{"formula": "SiON wet-etch step in which F⁻ cleaves the Si-O bond of the model cluster SiF3-OSi(NH2)3 in water", "case": "3 further explicit waters, etchant at 1 mol/L, associative path", "xc": "ωB97M-V/SMD//B3LYP-D4", "remark": "this method missed its lab check", "relative Gibbs energy of TS4 (Si-O bond breaking, 25 °C, separated reactants set to zero) [kJ/mol]": 16.5, "Gibbs free energy of the product complex relative to the separated reactants at 25 °C [kJ/mol]": -17.2}
{"formula": "bare RuAl(110)", "case": "surface Ru atom (bonded to H, 6 Al and 4 Ru, and to Al of the adsorbate; 0.1 Å above the adsorbate-free surface's top heavy atom) beside reacted AlHMe2 (split into C2H6Al (on Ru) and H (on Ru)), coverage 1.00 per nm²", "xc": "r2SCAN+rVV10", "remark": "other products may be lower", "r(Ru-H) [angstrom]": 1.77, "min. Ru-Al bond distance [angstrom]": 2.58, "largest bond length d(Ru–Al) [angstrom]": 2.63, "minimum Ru–Ru bond length [angstrom]": 2.90, "longest Ru-Ru bond distance [angstrom]": 3.09, "surface–adsorbate Ru–Al bond length [angstrom]": 2.46}
{"formula": "Hf2GaSb3", "sg": "P-4m2, #115", "case": "r2SCAN structure", "xc": "LAK", "(ρ₀λ)_a, constant mean free path [×10⁻¹⁶ Ω m²]": 15.2, "ρλ along the c axis at constant λ [×10⁻¹⁶ Ω m²]": 73.8, "ρλ (constant λ, from direction-averaged σ) [×10⁻¹⁶ Ω m²]": 20.7}
{"formula": "attack of aqueous F⁻, accompanied by NH4⁺, on SiO2 (modeled by the SiF3-OSi(OH)3 cluster) with rupture of the Si–O bond", "case": "3 further explicit waters, etchant at 1 mol/L, its parts already together, associative path", "xc": "ωB97M-V/C-PCM//B3LYP-D4", "remark": "this method missed its lab check; the change with temperature is unreliable", "base-10 logarithm of the per-bond Eyring rate in s⁻¹ at 80 °C and a pre-associated etchant concentration of 1 mol L⁻¹": 6.1}
{"formula": "wurtzite ZnO with S on 2.08% of the anion sites", "case": "stress-free, Zn48O47S cell, single domain", "xc": "r2SCAN+rVV10", "remark": "not checked against measurements", "piezoelectric tensor element e33 [C m⁻²]": 1.31, "piezoelectric tensor element e31 [C m⁻²]": -0.66, "piezoelectric tensor element e15 [C m⁻²]": -0.52, "effective thin-film piezoelectric coefficient e31,f [C m⁻²]": -1.34}
{"formula": "damiaoite (PtIn2)", "xc": "r2SCAN + Boltzmann transport with electron-phonon scattering", "remark": "this method missed its lab check", "phonon contribution to the electrical resistivity at 295 K [μΩ-cm]": 5.66, "electron mean free path at 295 K, ρλ/ρph [nm]": 16.8}
{"formula": "gas-phase reaction Ru(CO)4(N2) → Ru(CO)3(N2) + CO", "xc": "ωB97M-V//PBE0-D3(BJ) in PySCF", "remark": "this method missed its lab check", "BDE_298 [kJ/mol]": 112.9}
{"formula": "h-BN (monolayer, free-standing), defect: Mg_B", "xc": "rev-vdW-DF2", "most stable charge state for EF at midgap [e]": -1}
{"formula": "amorphous In-Ga-Zn-O (In:Ga:Zn = 3:1:2)", "case": "O atom (neighbours Ga at 1.85 Å (which has 4 O), In at 2.11 Å (5 O), In at 2.13 Å (6 O)), defect-free, quenched sample 4", "xc": "HSE06 ΔSCF on r2SCAN geometries", "remark": "not checked against measurements; a learned potential made the glass", "O 1s core-level binding energy shift relative to the O average in the defect-free film [eV]": -0.18}
{"formula": "Ru(0001) with subsurface interstitial N", "case": "1.7 N atoms/nm², most stable site 2.15 to 4.3 Å deep", "xc": "BEEF-vdW on rescaled rev-vdW-DF2 geometries", "remark": "the same calculation in rev-vdW-DF2 missed its lab check on pure metals", "energy of absorption per N atom from NH3 gas with release of 3/2 H2 gas (negative if exothermic) [eV]": 2.85, "energy referenced to nitrogen adsorbed on the surface [eV]": 3.03}
{"formula": "removal of one neutral SiH3 fragment from the free Ir(SiH3)(CO)3⁻ ion to leave Ir(CO)3⁻", "xc": "ωB97M-V//ωB97X-D3(BJ)", "remark": "not checked against measurements", "reaction energy for dissociation at 0 K [eV]": 2.68}
{"formula": "amorphous In-Ga-Zn oxide (In:Ga:Zn = 5:1:3)", "case": "In atom (bonded to 5 O; 3.12 Å from the defect) at interstitial H (charge -1; as a hydroxyl; nearest metals Ga at 2.4 Å, Ga at 2.5 Å, In at 2.6 Å, Zn at 3.0 Å and In at 3.1 Å)", "xc": "HSE06 on r2SCAN geometries", "remark": "such values missed their lab check, which had only other elements; a learned potential made the glass; it may ionize in a larger cell; metals trap two of the electrons, and in HSE06 such forms are almost never as stable as charge +1; includes a lasting rearrangement of the glass", "QCC C_Q for In-115 [MHz]": -243}
{"formula": "dissociation of adsorbed CH3C(CH2)N into adsorbed CH3C(CH)N and H on Mo(111)", "xc": "r2SCAN+rVV10//rev-vdW-DF2", "remark": "not checked against measurements", "energy of reaction with all species adsorbed separately [eV]": -0.70}
{"formula": "missing O atom with N added, near the boundary of amorphous Al2O3 on amorphous InGa3Zn2O8", "case": "2.6 Å into the amorphous InGa3Zn2O8 from interface 1", "xc": "r2SCAN meta-GGA", "remark": "one site in one model; includes a wider rearrangement of the stack; a lower structure may be missing; not checked against measurements", "passivation reaction energy referenced to N2 molecules, with the Fermi level at mid-gap of amorphous InGa3Zn2O8 (negative = exothermic) [eV]": 1.69, "DFT reaction energy of NH3 passivation with 3/2 H2 by-product, EF at mid-gap in amorphous InGa3Zn2O8 (negative values exothermic) [eV]": 2.68}
{"formula": "Ge(100)-(2×1)-H phase with all dimers doubly occupied as H–Ge–Ge–H", "case": "band of the N-C stretch of CH3 bonded to N (mixed with the skeletal bend at Hf bonded to Ge and three N; N-C stretch of CH2 bonded to C and N; the higher in wavenumber of 2 such; one mode per cell) at the reacting site after the step Ge-H* + Hf(NEtMe)4 → Ge-Hf(NEtMe)3* + HNEtMe, 1.3 nm² cell", "xc": "DFT (PBEsol)", "remark": "the product may have lower forms", "average length of the bonds undergoing the stretching vibration [angstrom]": 1.449}
{"formula": "interstitial H near the interface of amorphous HfO2 on amorphous InGa3Zn2O8", "case": "0.9 Å into the amorphous InGa3Zn2O8 from interface 1, bonded to 1 O at charge +1, bonded to 1 O at charge -1", "xc": "HSE06 hybrid DFT", "remark": "one site in one model; one charge is only metastable; includes a wider rearrangement of the stack; the H stays a proton, with its electrons on the stack's own atoms; this method missed its lab check; includes rebonding", "unrelaxed trap level (0 → +1, initial-state geometry) above the valence band top of amorphous InGa3Zn2O8 [eV]": 2.03, "structural relaxation energy after vertical charging, q = 0 to q = +1 [eV]": 3.10, "mass-weighted atomic displacement on charge capture or emission, ΔQ (+1/0) [amu^½ Å]": 16.1}
{"formula": "otherwise H-terminated 4H-SiC(0001) with bilayer steps", "case": "reaction SiH2Cl* + H* → SiH2* + HCl(g) (elimination from an adsorbed fragment; the group's Cl leaves with the other site's H, and its Si atom bonds to that site) at an atom of a step's edge and a top atom bonded to it (C-SiH2Cl and Si-H), 2.62 nm² cell", "xc": "rev-vdW-DF2//r2SCAN+rVV10", "remark": "not checked against measurements; the initial surface has a lower form", "reaction energy to the separated products [eV]": 2.47, "energy change of reaction up to the adsorbed products [eV]": 2.24}
{"formula": "gaseous TaH3Cp2", "xc": "ωB97X-D3(BJ)", "dipole moment [D]": 2.84}
{"formula": "gas-phase reaction Ir(allyl)(CO)2 + NH3 → Ir(NH2)(CO)2 + propene", "xc": "transition-state theory on PBE0-D3(BJ)", "remark": "not checked against measurements; the saddle lies below the separated products; the barrier from the reactants' complex may be much higher", "log10 of the rate per molecule in s⁻¹ at a co-reactant partial pressure of 100 Pa and 200 °C": -3.2, "log10 of the rate per molecule in s⁻¹ at a co-reactant partial pressure of 100 Pa and 300 °C": -2.3, "log10 of the rate per molecule in s⁻¹ at a co-reactant partial pressure of 100 Pa and 400 °C": -1.5}
{"formula": "the gas-phase reaction HfI4 + Si(NH2)4 → Hf(NH2)I3 + SiI(NH2)3", "case": "second reactant: a molecular model of an amino group; surface modeled: silicon nitride", "xc": "transition-state theory with Eckart tunneling on ωB97M-V//ωB97X-D3(BJ)", "remark": "not checked against measurements; the pair has a much lower bound form, so the molecule may stay on the site instead; another of the model's groups binds in the highest saddle, which may lie too low; overstated, as the saddle lies below the reactants; the pair may be trapped as a complex", "log10(k∞/k_coll) at 100 °C": -1.1, "log10(k∞/k_coll) at 200 °C": -0.7, "log10(k∞/k_coll) at 300 °C": -1.6, "log10(k∞/k_coll) at 400 °C": -2.3}
{"formula": "C54 TiSi2", "sg": "Fddd", "case": "Ge on Si's site next to a vacancy of Si, in the lowest form on its migration path", "xc": "r2SCAN meta-GGA", "remark": "a rival form or path lies close; not checked against measurements", "P_min, lowest principal value of the elastic dipole tensor Pij (P > 0 for expansion) [eV]": 0.8, "middle principal value of the elastic dipole tensor Pij (positive = expands the crystal) [eV]": 1.2, "maximum eigenvalue of the elastic dipole tensor Pij (positive = expansive) [eV]": 3.9}
{"formula": "aqueous reaction between the HF2⁻ anion and Si(OH)3-H that breaks the Si–H bond", "case": "3 further explicit waters, etchant at 1 mol/L, associative path", "xc": "ωB97M-V/SMD//B3LYP-D4", "remark": "this method missed its lab check", "gas-phase electronic term ΔE‡_gas of the Gibbs energy of activation at 25 °C [kJ/mol]": -70.3, "continuum solvation contribution to the Gibbs energy of activation at 25 °C [kJ/mol]": 65.4, "zero-point component ΔE_ZPE of the Gibbs activation energy at 25 °C [kJ/mol]": 7.8, "thermal enthalpy component of the free energy barrier at 25 °C [kJ/mol]": -2.1, "entropic contribution (−TΔS‡) to the Gibbs free energy of activation at 25 °C [kJ/mol]": 55.3}
{"formula": "C + Ar system (two neutral atoms in free space)", "case": "lowest electronic state found, positive if the Ar end is positive", "xc": "scalar-relativistic r2SCAN", "dipole at 1.4 Å internuclear separation [D]": 4.02, "dipole at 1.5 Å internuclear separation [D]": 3.85, "dipole at 1.6 Å internuclear separation [D]": 3.59, "dipole at 1.8 Å internuclear separation [D]": 2.92, "dipole at 2 Å internuclear separation [D]": 2.25, "dipole at 2.2 Å internuclear separation [D]": 1.67}
{"formula": "PFCl⁺ formation from gas-phase PFCl2 (e⁻ + PFCl2 → PFCl⁺ + Cl + 2e⁻)", "xc": "B2GP-PLYP-D3(BJ)//ωB97X-D3(BJ)", "remark": "not checked against measurements", "minimum energy thermochemically required for the reaction at 0 K [eV]": 12.09}